DFT results

Mn1 Ni4 Sc1 in F-43m, #216, Cu<sub>Ni</sub>, 1 out of 16; MACE-MPA-0 (machine-learned potential); substitutional energy: 0.26 eV
Al4 Ba1 O8 Pb1 in Pm, #6; SevenNet-l3i5 (machine-learned potential); average volume per atom: 15.1 Å³ per atom